- gaseous PH(NEt2)2, name: bis(diethylamino)phosphine: ωB97M-V without VV10//ωB97X-D3(BJ) (remark: not checked against measurements) mean static electronic polarizability 21.3 Å³
- gaseous Sn(hmds)(OH), name: (bis(trimethylsilyl)amido)(hydroxo)tin: ωB97M-V without VV10//ωB97X-D3(BJ) (remark: not checked against measurements) mean static electronic polarizability 25.8 Å³